First-principles data

We ran vdW-DF-C09 on As substituting for Sn (site 3 of 4) in NiAuSn6 in C2/m (1 in 24) (remark: doubtful: it includes the strain energy of another functional's geometry) and found that its energy of substitution is 0.01 eV.

When a (001)-oriented surface of SmScSi in I4/mmm, no. 139 (7.8 Å thin film) is calculated with PBEsol, the vacuum work function is 2.28 eV.

When TaMoS2Te2 in Pm, no. 6 is calculated with rVV10, the mean atomic volume is 23.6 Å³ per atom.

We ran WC on a neutral P vacancy defect (next to 6 Co and 3 Sc) in ScCoP in P31m, no. 157 (periodic cell with 27 atoms) and found that its average DOS within approximately ±0.4 eV of the Fermi level is 0.622 states/eV per atom and its spin polarization near E_F is -5.63 %.

We ran DSH on a Pd substitutional on Ga in Ga2Se2Te in I4_1md, no. 109 (1 out of 12) and found that its calculated max. energy gap near E_F is 0.969 eV, its calculated HOMO-LUMO energy gap ΔE_HL is 0.101 eV, its net μ_spin per cell is 1 μ_B and its maximum site-projected spin moment is 0.737 μ_B.

When Ta2MoO6 in C2/m is calculated with r²SCAN, the unit cell dimension a is 5.189 Å, the b lattice parameter is 8.986 Å, the c-axis length is 4.542 Å, the density is 8.686 g/cm³, the avg. NN distance r_NN is 2.030 Å and the mean separation ⟨d⟩ between molybdenum and its 6 closest neighbors is 2.144 Å.

We ran rev-vdW-DF2 on PtAgF4 in Fmmm and found that its average DOS within approximately ±0.4 eV of the Fermi level is 1.063 states/eV per atom.

We ran r²SCAN on a neutral Zn antisite on the Hg site in HgZn2S2Se in R3m, no. 160 (vs. pure elements, 24 atoms/cell) and found that its defect formation enthalpy ΔH_f is -1.50 eV.

We ran optPBE-vdW on a neutral native Se interstitial in Hf3Zr2S9Se in P3m1, no. 156 (vs. pure elements, 45 atoms/cell) (remark: doubtful: it includes the strain energy of another functional's geometry) and found that its defect formation enthalpy ΔH_f is 1.91 eV.

When Ga7P6As in R3, no. 146 is calculated with r²SCAN, the unit cell dimension a is 10.25 Å and the c-axis length is 9.494 Å.

We ran PBEsol on a neutral native Sb interstitial in Sr2Ag4SbAs3 in P-4m2, no. 115 (periodic cell with 30 atoms) and found that its average DOS within approximately ±0.4 eV of the Fermi level is 0.252 states/eV per atom.

When a Ge substitutional on Si (site 4 of 4) in ZrTiPd2Si4 in Pm, no. 6 (12.5% Ge doping) is calculated with r²SCAN, the average DOS within approximately ±0.4 eV of the Fermi level is 0.411 states/eV per atom.

We ran HSE06 on CsRbNa4P2 in Pmm2, no. 25 and found that its mean atomic volume is 31.0 Å³ per atom.

We ran r²SCAN on a neutral P vacancy defect (3-fold site) in CaAsP2 in P-1, no. 2 (vs. pure elements, 32 atoms/cell) and found that its defect formation enthalpy ΔH_f is 1.93 eV.

When a (001)-oriented surface of HfAuIn in Cmcm, no. 63 (8.4 Å thin film) is calculated with rev-vdW-DF2 (remark: doubtful: it includes the strain energy of another functional's geometry), the γ_surf is 1.44 J/m2.

When a (110)-oriented surface of Rb2NaRhF6 in Fm-3m, no. 225 (12.0 Å thin film) is calculated with N12, the CBM depth below vacuum is 3.43 eV.

We ran HSE06 on a (11-20)-oriented surface of NaAcTe2 in R-3m, no. 166 (7.1 Å thin film) and found that its ionisation energy is 4.48 eV.

We ran r²SCAN on a (100)-oriented surface of Mo5Ag in P2/m, no. 10 (5.3 Å thin film) and found that its γ_surf is 2.65 J/m2.

When a neutral Ga vacancy defect in AgGaGeSe4 in I-4, no. 82 (vs. pure elements, 56 atoms/cell) is calculated with r2SCAN+D3(BJ), the defect formation enthalpy ΔH_f is 3.71 eV.

We ran PET-OMat-S (machine-learned potential) on Hf5Co4Pd in P4/mmm, no. 123 and found that its enthalpy of formation is -0.44 eV/atom.

When a neutral Cd vacancy defect in K4CdBr6 in R-3c, no. 167 (periodic cell with 44 atoms) is calculated with r²SCAN, the avg. 1NN radial relaxation around the defect (+ outward, − inward) is 0.236 Å and the largest displacement magnitude among host-lattice atoms is 0.297 Å.

We ran LDA on monoclinic In2Ge2O7 and found that its calculated max. energy gap near E_F is 1.905 eV and its calculated HOMO-LUMO energy gap ΔE_HL is 1.905 eV. Experiment gives it a band gap of 4.43 eV.

When a neutral Co antisite on the Si site in Co6BSi2 in P-62m, no. 189 (vs. pure elements, 27 atoms/cell) is calculated with MACE-MPA-0 (machine-learned potential), the defect formation enthalpy ΔH_f is 1.61 eV.

We ran r²SCAN on a (11-20)-oriented surface of AuInSn2 in R3m, no. 160 (6.5 Å thin film) (remark: doubtful) and found that its average DOS within approximately ±0.2 eV of the Fermi level is 0.224 states/eV per atom.